Simulation summary

crystal, case, functional, remark, "log10 of the relative uptake rate, Si3N4 vs. SiO2, at 150 °C", "log10 of the relative uptake rate, Si3N4 vs. SiO2, at 250 °C"
amorphous Si3N4 with 4.3 NH2/nm² and 4.3 NH/nm² vs amorphous SiO2 with 4.1 OH/nm², "initial uptake of dicarbonyl(cyclopentadienyl)(ethyl)ruthenium with no inhibitor, precursor gas at 10 Pa", transition-state theory on r2SCAN+rVV10 (no better than guessing on published processes), "this method missed its lab check on sticking probabilities; first steps on ideal surfaces, not a film's selectivity; one patch of a glass that a learned potential made; the slab has a lower form; this approach missed its lab check on selectivity; uptake on SiO2 is rough", -5.6, -5.7